Calculated properties

| Compound | System | Theory | Remark | Initial-state Ga 1s binding-energy shift (relative to its element's mean in the defect-free film) [eV] | Initial-state Ga 1s binding-energy shift (relative to the same atom without the defect) [eV] |
|---|---|---|---|---|---|
| a-InGaO (In:Ga = 1:5) | Ga atom (bonded to 4 O; 3.66 Å from the defect) at an O vacancy (charge +2; the missing O was bonded to 3 Ga; nearest metals Ga at 1.6 Å, Ga at 2.4 Å, Ga at 3.1 Å, In at 3.3 Å and Ga at 3.6 Å) | r2SCAN | not checked against measurements; a learned potential made the glass; includes a lasting rearrangement of the glass; without the cell's charged background, about 0.2 eV higher per unit of positive charge; with the core hole its sign may differ | 0.32 | -0.08 |